Simulation summary

Within r²SCAN, Gd3TaO7 (P-1) is found to have a gap slope with pressure of -13.3 meV/GPa, a calculated gap slope with log volume of 2.13 eV, a calculated least direct gap slope with log volume of 1.97 eV, a log moment slope with log volume of 0.03 and a hydrostatic bulk modulus of 161 GPa.

Within r²SCAN+rVV10, wurtz-stannite AgCd2GaSe4 (Pmn21) is found to have a gap slope with pressure of 41.0 meV/GPa, a calculated gap slope with log volume of -2.31 eV, a calculated least direct gap slope with log volume of -2.31 eV and a hydrostatic bulk modulus of 56.4 GPa.